DFT results

a parallel bilayer of WS2 in AbA BcB stacking, under a vertical pressure of 0.5 GPa, sites lettered from the bottom, anions in capitals
functional: rev-vdW-DF2 with spin-orbit coupling
remark: not checked against measurements
energy separation of the two uppermost valence bands at the K point: 79 meV
electrostatic potential offset Δφ of the upper layer relative to the lower (averaged over atomic positions): -67.6 mV